First-principles data

[PET-OMat-S (machine-learned potential)] cubic perovskite CsCdF3 (space group Pm-3m): mean atomic volume = 19.0 Å3/atom
[MACE-MPA-0 (machine-learned potential)] Mg2Zn2S3Se (space group P3m1): mean atomic volume = 22.7 Å3/atom
[DFT-PBEsol] cubic perovskite RbPbI3, in the CsPbI3 lattice: electron band mass = 0.17 m_e
[DFT-PBEsol] RuNiAl2 (space group P21): mean atomic volume = 13.0 Å3/atom
[DFT-PBE] cubic LiGa2 (space group Fm-3m, No. 225), in the AuGa2 lattice: mean nearest-neighbor separation = 2.688 Å, mean distance between the lithium site and the 8 closest atoms = 2.688 Å
[DFT-PBEsol] orthorhombic HfZrO4 (space group Pmmn, No. 59), +1.5% (001) biaxial strain: strain energy = 8.434 meV atom⁻¹, avg. in-plane stress (+ = tension) = 8.458 GPa
[PBE0@PBE] trigonal BeZnO2 (space group P3m1, No. 156), (0001)-plane biaxial strain: +1.5%, cell clamped out of plane: computed minimum vertical band gap = 4.680 eV
[LDA (VWN)] trigonal Hf2ZrO6 (space group P-3m1, No. 164): electron band mass = 0.95 m_e
[DFT-r2SCAN] tetragonal TiAlN2 (space group P4/mmm, No. 123) (remark: without LO-TO splitting): highest phonon wavenumber at q = 0 (without LO–TO splitting) = 616 1/cm
[DFT-PBE] monoclinic GaAl4Sb5 (space group Cm, No. 8), -1.2% (100) biaxial strain: computed E_gap = 0.85 eV [experiment: Al0.8Ga0.2Sb (alloy, F-43m): band gap = 1.49 eV (300 K, cast ingot, p-type 8.6e17 to 2.8e18 cm-3, optical)]
[SevenNet-l3i5 (machine-learned potential)] orthorhombic Mg3Cd3Mn2O8 (space group Pmm2, No. 25) (remark: not the ground state): mean atomic volume = 11.6 Å3/atom
[PBEsol+D3(BJ)] orthorhombic AgInBi2 (space group Immm, No. 71): near-Fermi-level density of states (DOS, window half-width ≈ 0.2 eV) = 0.492 states/eV per atom, mean Fermi velocity ⟨vF⟩ = 8.605 10⁵ m/s
[PET-OMat-S+D3(BJ) (machine-learned potential)] trigonal CdZnTe2 (space group P3m1, No. 156), external pressure of 3 GPa (remark: without LO-TO splitting): highest phonon wavenumber at q = 0 (without LO–TO splitting) = 197 1/cm
[PBE+D3(BJ)] monoclinic In3GaSe4 (space group Cm, No. 8), uniaxial [010] strain of +3.6% (remark: without LO-TO splitting): highest phonon wavenumber at q = 0 (without LO–TO splitting) = 247 1/cm
[optB88-vdW] orthorhombic MoW3S8 (space group Imm2, No. 44), +1.6% (001) biaxial strain: hole conductivity effective mass (directional harmonic mean) = 0.680 m_e
[WC] rhombohedral TiNiSi4 (space group R-3m, No. 166) (remark: doubtful: it includes the strain energy of another functional's geometry): formation enthalpy = -0.40 eV/atom
[PET-OMat-S+D3(BJ) (machine-learned potential)] monoclinic TaNbAs2O10 (space group Pm, No. 6): lowest optical-branch frequency at the BZ center (negative for an imaginary mode) = 44.12 1/cm
[MS2] B2 NiAl (space group Pm-3m), -3% biaxial strain in the (110) plane: computed E_gap = 0.00 eV [experiment: unstrained NiAl (CsCl structure, Pm-3m): band gap = 0 eV (metallic, no gap)]
[DFT-PBEsol] hexagonal MnRhGe (space group P-62m, No. 189): near-Fermi-level density of states (DOS, window half-width ≈ 0.2 eV) = 0.540 states/eV per atom, spin polarisation in the vicinity of the Fermi level = -42.79 %, largest local spin magnetic moment μ_spin = 3.469 Bohr magnetons
[HSE03] W2HfS3Se3, two-dimensional structure (remark: doubtful): VBM depth below vacuum = 5.95 eV
[DFT-r2SCAN] Ga2TeSe, two-dimensional structure, uniaxially strained in-plane by +2%, normal to a shortest lattice vector: strain energy = 2.640 meV atom⁻¹, σ2D (uniaxial, tensile positive) = 1.331 N/m
[DFT-PBE] tetragonal CdHgTe2 (space group P4/mmm, No. 123), uniaxial [001] strain of +0.75%: near-Fermi-level density of states (DOS, window half-width ≈ 0.2 eV) = 0.460 states/eV per atom
[revPBE] orthorhombic Fe6CoNi (space group Amm2, No. 38), +1% (001) biaxial strain: net magnetic moment μ = 2.18 μB/atom
[GW (G0W0@PBE)] monoclinic Y2HfTiO7 (space group Cm, No. 8): computed E_gap = 6.04 eV